Computed values

1. F-terminated amorphous Al2O3 (7.2 F nm⁻²), Ti atom (bonded to 4 Cl, and to O of the surface) of intact adsorbed TiCl4, coverage = 0.90/nm2: r2SCAN ΔSCF on r2SCAN+rVV10 geometries (remark: not checked against measurements; one small patch, and a learned potential made the glass; the surface is metastable, as it has a lower form; partly dissociated, with a bond stretched by over 18%; a bond of the surface opens; less sure for a transition metal in a compound) initial-state Ti 2p3/2 chemical shift referenced to Ti bonded to 4 Cl atoms in the free TiCl4 molecule 0.21 eV
2. bare rutile-phase TiO2 (110) substrate, surface Ti atom (bonded to 5 O, and to Cl of the adsorbate; 1.4 Å below the adsorbate-free surface's top heavy atom; one of 3 alike) beside the adsorbed product of the step HfCl4 → HfCl3* + Cl*, coverage = 0.87/nm2: r2SCAN ΔSCF on r2SCAN+rVV10 geometries (remark: its lab check passed, but had no case like this; the product may have lower forms; less sure for a transition metal in a compound) initial-state contribution to the Ti 2p3/2 core-level shift relative to the substrate peak 0.17 eV
3. β-Si3N4(0001) with 6.0 NH2 and 6.0 NH per nm², Ti atom (in C9H21O3Ti; bonded to 3 O, and to N of the surface) of the adsorbed product of the step N-H* + Ti(OiPr)4 → N-Ti(OiPr)3* + iPrOH, coverage 0.67 per nm²: r2SCAN ΔSCF on r2SCAN+rVV10 geometries (remark: not checked against measurements; the product may have lower forms; less sure for a transition metal in a compound) initial-state part of the Ti 2p3/2 shift (relative to Ti bonded to 4 O in gaseous Ti(OiPr)4) -0.30 eV